1. a 4-atom Mn cluster on Ag(111), lowest form found, unreacted with the surface: RPBE (remark: the same calculation in r2SCAN+rVV10 missed its lab check) energy gain per atom on clustering of isolated adatoms (positive if clustering is favourable) 0.48 eV, E_(N−1) + E1 − EN (adsorbed clusters and isolated adatom) 0.75 eV, binding energy per atom relative to free atoms (positive = bound) 1.89 eV, energy cost of dividing into two surface-bound clusters with 2 and 2 atoms 1.26 eV
2. 4-atom Zn cluster on the hydroxylated m-HfO₂ (1̄11) surface, with terminal and bridging OH coverages of 2.3 and 2.3 nm⁻², lowest-energy isomer identified, without surface reaction: HSE06+D3(BJ)//r²SCAN+rVV10 (remark: the same calculation in r2SCAN+rVV10 missed its lab check) energy gain per atom on clustering of isolated adatoms (positive if clustering is favourable) 0.14 eV, binding energy per atom relative to free atoms (positive = bound) 0.56 eV, energy cost of dividing into two surface-bound clusters with 2 and 2 atoms 0.50 eV
3. Pt_5 on clean RuO₂(110), lowest-energy isomer identified, without surface reaction: r²SCAN+rVV10 (remark: this method missed its lab check; the slab's magnetism may be an artefact) energy gain per atom on clustering of isolated adatoms (positive if clustering is favourable) 1.39 eV, E_(N−1) + E1 − EN (adsorbed clusters and isolated adatom) 2.27 eV, E/atom above the bulk metal 1.26 eV, binding energy per atom relative to free atoms (positive = bound) 4.85 eV, energy cost of dividing into two surface-bound clusters with 3 and 2 atoms 2.84 eV
4. Nb_4 on clean AlN(101̄0), lowest-energy isomer identified, without surface reaction: rev-vdW-DF2 (remark: the same calculation in r2SCAN+rVV10 missed its lab check; the flat form isn't level) energy gain per atom on clustering of isolated adatoms (positive if clustering is favourable) 1.44 eV, E_(N−1) + E1 − EN (adsorbed clusters and isolated adatom) 1.87 eV, E/atom above the bulk metal 1.73 eV, energy cost of dividing into two surface-bound clusters with 2 and 2 atoms 2.97 eV
5. a 4-atom Sn cluster on bare NiAl(110), lowest form found, unreacted with the surface: RPBE (remark: the same calculation in r2SCAN+rVV10 missed its lab check) energy gain per atom on clustering of isolated adatoms (positive if clustering is favourable) 0.18 eV, E_(N−1) + E1 − EN (adsorbed clusters and isolated adatom) 0.33 eV, binding energy per atom relative to free atoms (positive = bound) 3.31 eV, energy cost of dividing into two surface-bound clusters with 2 and 2 atoms 0.31 eV
6. Au4 supported on trimethylsilylated α-cristobalite SiO₂(101) with OSiMe3 and OH surface densities of 2.4 and 2.4 nm⁻², respectively, lowest-energy isomer identified, without surface reaction: rev-vdW-DF2 (remark: the same calculation in r2SCAN+rVV10 missed its lab check; may include a change of the surface itself; an atom lies within the surface; the flat form isn't level) energy gain per atom on clustering of isolated adatoms (positive if clustering is favourable) 1.50 eV, E_(N−1) + E1 − EN (adsorbed clusters and isolated adatom) 2.47 eV, E/atom above the bulk metal 1.42 eV, binding energy per atom relative to free atoms (positive = bound) 1.95 eV, energy cost of dividing into two surface-bound clusters with 2 and 2 atoms 0.50 eV
7. Re_4 cluster adsorbed on Cu(111), lowest-energy isomer identified, without surface reaction: r²SCAN+rVV10 (remark: this method missed its lab check) energy gain per atom on clustering of isolated adatoms (positive if clustering is favourable) 2.25 eV, E_(N−1) + E1 − EN (adsorbed clusters and isolated adatom) 3.54 eV, E/atom above the bulk metal 2.58 eV, binding energy per atom relative to free atoms (positive = bound) 5.38 eV, energy cost of dividing into two surface-bound clusters with 2 and 2 atoms 4.17 eV
8. Ir 2-mer on monolayer hexagonal BN, lowest-energy isomer identified, without surface reaction: rev-vdW-DF2 (remark: the same calculation in r2SCAN+rVV10 missed its lab check) energy gain per atom on clustering of isolated adatoms (positive if clustering is favourable) 1.65 eV, E_(N−1) + E1 − EN (adsorbed clusters and isolated adatom) 3.29 eV
9. Bi_6 cluster adsorbed on Ir(111), lowest-energy isomer identified, without surface reaction: DFT (PBEsol) (remark: the same calculation in r2SCAN+rVV10 missed its lab check; a much lower form may have been missed; a larger cell may hold a lower, longer shape) energy gain per atom on clustering of isolated adatoms (positive if clustering is favourable) -0.23 eV, E_(N−1) + E1 − EN (adsorbed clusters and isolated adatom) -0.54 eV, binding energy per atom relative to free atoms (positive = bound) 4.38 eV, energy cost of dividing into two surface-bound clusters with 4 and 2 atoms -0.75 eV, energy cost of dividing into two surface-bound clusters with 3 and 3 atoms -0.83 eV
10. a 2-atom Sb cluster on monolayer 1T-HfS2, lowest form found, unreacted with the surface: DFT (PBEsol) (remark: the same calculation in r2SCAN+rVV10 missed its lab check) energy gain per atom on clustering of isolated adatoms (positive if clustering is favourable) 0.87 eV, E_(N−1) + E1 − EN (adsorbed clusters and isolated adatom) 1.75 eV, binding energy per atom relative to free atoms (positive = bound) 1.89 eV
11. cluster of 6 silver atoms on the otherwise adsorbate-free (110) face of rutile TiO₂, lowest-energy isomer identified, without surface reaction: rev-vdW-DF2 (remark: the same calculation in r2SCAN+rVV10 missed its lab check; depends on the slab's thickness) energy gain per atom on clustering of isolated adatoms (positive if clustering is favourable) 1.00 eV, E_(N−1) + E1 − EN (adsorbed clusters and isolated adatom) 0.88 eV, E/atom above the bulk metal 0.94 eV, binding energy per atom relative to free atoms (positive = bound) 1.82 eV, energy cost of dividing into two surface-bound clusters with 4 and 2 atoms 1.13 eV, energy cost of dividing into two surface-bound clusters with 3 and 3 atoms 0.55 eV
12. a 2-atom Mn cluster on Ti(0001), lowest form found, unreacted with the surface: RPBE (remark: the same calculation in r2SCAN+rVV10 missed its lab check; the slab's magnetism may be an artefact; its magnetic state differs between methods) energy gain per atom on clustering of isolated adatoms (positive if clustering is favourable) 0.10 eV, E_(N−1) + E1 − EN (adsorbed clusters and isolated adatom) 0.19 eV, binding energy per atom relative to free atoms (positive = bound) 2.89 eV
13. Zn_5 on F-terminated TiN(111), F filling every site of the next N layer, lowest-energy isomer identified, without surface reaction: DFT (PBEsol) (remark: the same calculation in r2SCAN+rVV10 missed its lab check; a larger cell may hold a lower, longer shape; an idealized termination) energy gain per atom on clustering of isolated adatoms (positive if clustering is favourable) 0.37 eV, E_(N−1) + E1 − EN (adsorbed clusters and isolated adatom) 0.33 eV, E/atom above the bulk metal 1.19 eV, binding energy per atom relative to free atoms (positive = bound) 0.39 eV, energy cost of dividing into two surface-bound clusters with 3 and 2 atoms 1.16 eV
14. Nb_6 on unpassivated Ge(100) p(2×2) (buckled-dimer reconstruction), lowest-energy isomer identified, without surface reaction: rev-vdW-DF2 (remark: the same calculation in r2SCAN+rVV10 missed its lab check; may include a change of the surface itself; an atom lies within the surface; a larger cell may hold a lower, longer shape; rests on an intact structure that is metastable against reacting with the surface) energy gain per atom on clustering of isolated adatoms (positive if clustering is favourable) 0.30 eV, E_(N−1) + E1 − EN (adsorbed clusters and isolated adatom) 0.40 eV, E/atom above the bulk metal 0.93 eV, energy cost of dividing into two surface-bound clusters with 4 and 2 atoms 0.34 eV, energy cost of dividing into two surface-bound clusters with 3 and 3 atoms 0.15 eV
15. Fe_6 on clean GaAs(110), lowest-energy isomer identified, without surface reaction: rev-vdW-DF2 (remark: the same calculation in r2SCAN+rVV10 missed its lab check; a larger cell may hold a lower, longer shape; rests on an intact structure that is metastable against reacting with the surface) energy gain per atom on clustering of isolated adatoms (positive if clustering is favourable) 0.66 eV, E_(N−1) + E1 − EN (adsorbed clusters and isolated adatom) 1.03 eV, E/atom above the bulk metal 1.47 eV, binding energy per atom relative to free atoms (positive = bound) 3.56 eV, energy cost of dividing into two surface-bound clusters with 3 and 3 atoms 1.18 eV
16. Al_3 on clean RuAl(110), lowest-energy isomer identified, without surface reaction: DFT (PBEsol) (remark: the same calculation in r2SCAN+rVV10 missed its lab check) energy gain per atom on clustering of isolated adatoms (positive if clustering is favourable) 0.01 eV, E_(N−1) + E1 − EN (adsorbed clusters and isolated adatom) 0.01 eV, E/atom above the bulk metal -0.79 eV, binding energy per atom relative to free atoms (positive = bound) 4.60 eV
17. Re_2 cluster on the clean W-terminated WC(0001) surface, lowest-energy isomer identified, without surface reaction: r²SCAN+rVV10 (remark: this method missed its lab check) energy gain per atom on clustering of isolated adatoms (positive if clustering is favourable) -0.03 eV, E_(N−1) + E1 − EN (adsorbed clusters and isolated adatom) -0.06 eV, E/atom above the bulk metal 1.72 eV, binding energy per atom relative to free atoms (positive = bound) 6.24 eV
18. a 3-atom Mg cluster on Ru(0001), with a full layer of H in fcc hollows, lowest form found, unreacted with the surface: DFT (PBEsol) (remark: the same calculation in r2SCAN+rVV10 missed its lab check) energy gain per atom on clustering of isolated adatoms (positive if clustering is favourable) 0.22 eV, E_(N−1) + E1 − EN (adsorbed clusters and isolated adatom) 0.52 eV, E/atom above the bulk metal -0.04 eV, binding energy per atom relative to free atoms (positive = bound) 1.76 eV
19. Mg_3 cluster on the bare CoSi₂(111) surface, Si-Co-Si trilayer termination, lowest-energy isomer identified, without surface reaction: r²SCAN+rVV10 (remark: this method missed its lab check) energy gain per atom on clustering of isolated adatoms (positive if clustering is favourable) -0.28 eV, E_(N−1) + E1 − EN (adsorbed clusters and isolated adatom) -0.50 eV, E/atom above the bulk metal -1.11 eV, binding energy per atom relative to free atoms (positive = bound) 2.93 eV
20. Sn_5 on clean TiC(100), lowest-energy isomer identified, without surface reaction: r²SCAN+rVV10 (remark: this method missed its lab check; a larger cell may hold a lower, longer shape) energy gain per atom on clustering of isolated adatoms (positive if clustering is favourable) 0.97 eV, E_(N−1) + E1 − EN (adsorbed clusters and isolated adatom) 0.84 eV, binding energy per atom relative to free atoms (positive = bound) 3.84 eV, energy cost of dividing into two surface-bound clusters with 3 and 2 atoms 0.95 eV
21. Au_6 on clean InP(110), lowest-energy isomer identified, without surface reaction: DFT (PBEsol) (remark: the same calculation in r2SCAN+rVV10 missed its lab check; rests on an intact structure that is metastable against reacting with the surface; the program warned about an electronic state; the flat form isn't level) energy gain per atom on clustering of isolated adatoms (positive if clustering is favourable) 0.68 eV
22. a 3-atom Bi cluster on monolayer MoTe2, lowest form found, unreacted with the surface: r²SCAN+rVV10 (remark: this method missed its lab check) energy gain per atom on clustering of isolated adatoms (positive if clustering is favourable) 1.36 eV, E_(N−1) + E1 − EN (adsorbed clusters and isolated adatom) 2.12 eV, binding energy per atom relative to free atoms (positive = bound) 1.73 eV
23. a 6-atom Co cluster on bare monoclinic ZrO2(-111), lowest form found, unreacted with the surface: DFT (PBEsol) (remark: the same calculation in r2SCAN+rVV10 missed its lab check; rests on an intact structure that is metastable against reacting with the surface) energy gain per atom on clustering of isolated adatoms (positive if clustering is favourable) 1.87 eV, E_(N−1) + E1 − EN (adsorbed clusters and isolated adatom) 2.22 eV
24. 6-atom antimony cluster supported on monolayer SnS₂ in the 1T phase, lowest-energy isomer identified, without surface reaction: rev-vdW-DF2 (remark: the same calculation in r2SCAN+rVV10 missed its lab check; a cluster changed between flat and heaped in this method; the flat form isn't level) energy gain per atom on clustering of isolated adatoms (positive if clustering is favourable) 1.03 eV, E_(N−1) + E1 − EN (adsorbed clusters and isolated adatom) 0.89 eV, binding energy per atom relative to free atoms (positive = bound) 2.54 eV, energy cost of dividing into two surface-bound clusters with 4 and 2 atoms 1.07 eV, energy cost of dividing into two surface-bound clusters with 3 and 3 atoms 0.89 eV
25. a 4-atom Pd cluster on θ-TaN(0001), with a full layer of NH in the places of the next N, lowest form found, unreacted with the surface: RPBE (remark: the same calculation in r2SCAN+rVV10 missed its lab check; a lower flat form between the capping groups may have been missed; a cluster changed between flat and heaped in this method; an idealized termination) energy gain per atom on clustering of isolated adatoms (positive if clustering is favourable) 1.20 eV, E_(N−1) + E1 − EN (adsorbed clusters and isolated adatom) 2.09 eV, binding energy per atom relative to free atoms (positive = bound) 1.54 eV
26. Ta 3-atom cluster on dimerized Si(100)-(2×1) carrying a single H on every dimer atom, lowest-energy motif found, surface reactions not excluded: DFT (PBEsol) (remark: the same calculation in r2SCAN+rVV10 missed its lab check; an atom lies within the surface; includes the cost of raising sunken adatoms to the surface; it reacts with the surface, and a lower structure may well be missing) energy gain per atom on clustering of isolated adatoms (positive if clustering is favourable) 1.08 eV
27. a 5-atom Ta cluster on bare TaC(100), lowest form found, unreacted with the surface: RPBE (remark: the same calculation in r2SCAN+rVV10 missed its lab check; the intact adatom is only metastable) energy gain per atom on clustering of isolated adatoms (positive if clustering is favourable) 1.65 eV, E_(N−1) + E1 − EN (adsorbed clusters and isolated adatom) 1.40 eV
28. a 2-atom Ti cluster on monolayer MoSe2, lowest form found, unreacted with the surface: HSE06+D3(BJ)//r²SCAN+rVV10 (remark: the same calculation in r2SCAN+rVV10 missed its lab check) energy gain per atom on clustering of isolated adatoms (positive if clustering is favourable) 0.35 eV, E_(N−1) + E1 − EN (adsorbed clusters and isolated adatom) 0.69 eV, binding energy per atom relative to free atoms (positive = bound) 2.37 eV
29. Mn_2 adsorbed on 4H-SiC(0001) precovered with 1 ML of H (one atop each topmost Si), lowest-energy motif found, surface reactions not excluded: HSE06+D3(BJ)//r²SCAN+rVV10 (remark: the same calculation in r2SCAN+rVV10 missed its lab check; it reacts with the surface, and a lower structure may well be missing) energy gain per atom on clustering of isolated adatoms (positive if clustering is favourable) -0.45 eV, binding energy per atom relative to free atoms (positive = bound) 0.36 eV
30. Fe_2 on clean MgO(100), lowest-energy isomer identified, without surface reaction: DFT (PBEsol) (remark: the same calculation in r2SCAN+rVV10 missed its lab check) energy gain per atom on clustering of isolated adatoms (positive if clustering is favourable) 0.90 eV, E_(N−1) + E1 − EN (adsorbed clusters and isolated adatom) 1.79 eV, E/atom above the bulk metal 3.09 eV, binding energy per atom relative to free atoms (positive = bound) 2.57 eV
31. Mo_3 supported on the 0.5 ML (2×1) phase of O chemisorbed in the threefold hollows of W(110), lowest-energy motif found, surface reactions not excluded: r²SCAN+rVV10 (remark: this method missed its lab check; it reacts with the surface, and a lower structure may well be missing) energy gain per atom on clustering of isolated adatoms (positive if clustering is favourable) 1.24 eV
32. Re_6 cluster adsorbed on Ta(110), lowest-energy isomer identified, without surface reaction: DFT (PBEsol) (remark: the same calculation in r2SCAN+rVV10 missed its lab check) energy gain per atom on clustering of isolated adatoms (positive if clustering is favourable) 0.40 eV, E_(N−1) + E1 − EN (adsorbed clusters and isolated adatom) 0.88 eV, E/atom above the bulk metal 0.77 eV, binding energy per atom relative to free atoms (positive = bound) 8.01 eV, energy cost of dividing into two surface-bound clusters with 4 and 2 atoms 1.43 eV, energy cost of dividing into two surface-bound clusters with 3 and 3 atoms 1.54 eV